Computed values

Calculations on Co2AlSiGe (space group Cm) with mBEEF (remark: doubtful: it includes the strain energy of another functional's geometry) yield an energy relative to the composition-weighted average of Co2AlSi2 and Co2AlGe2 in their P-3m1 forms of 14.29 meV per atom.